Hf2SnSe6, sheet by PBEsol → theoretical gap between filled and empty levels 0.104 eV
cubic ZnO2 (No. 205), Zn-site B, 1 in every 8 substituted by r²SCAN → theoretical gap between filled and empty levels 0.767 eV
Mo4S4Se3Te (Cm), neutral Te interstitial, 24-atom cell by r2SCAN+D3(BJ) → theoretical gap between filled and empty levels 0.000 eV
LiH2AsOF6 (Imma), neutral H vacancy, 44-atom cell by HSE06 → theoretical gap between filled and empty levels 4.243 eV, net spin moment of the cell 1 μB
rhombohedral FrRuF$_6$ (R$\bar{3}$m, No. 166), Cu$_{\mathrm{i}}$[0], 24-atom simulation cell by r²SCAN → theoretical gap between filled and empty levels 0.168 eV
trigonal GaB$_2$NAs$_2$ (P3m1, No. 156) by PBEsol → theoretical gap between filled and empty levels 0.000 eV
stannite Cu2HgSnSe4 (I-42m) by r2SCANh → theoretical gap between filled and empty levels 0.127 eV
Bi$_2$SbGaTe$_6$, 2D sheet by PBEsol → theoretical gap between filled and empty levels 0.073 eV
tetradymite-type Sb2SeTe2 (R-3m), Pb substituting for Sb, 1 in 14 by LDA → theoretical gap between filled and empty levels 0.000 eV
trigonal silicon carbide (P3m1, No. 156), Ir$_{\mathrm{Si}}$ (site 5 of 5), 1/20 substitution by PBEsol → theoretical gap between filled and empty levels 0.000 eV
kesterite CZTSe, W$_{\mathrm{Cu}}$ (site 1 of 2), 1/8 substitution by r²SCAN → theoretical gap between filled and empty levels 0.000 eV
In2NP (Pmm2), neutral In interstitial, 24-atom cell by HSE06 → theoretical gap between filled and empty levels 0.000 eV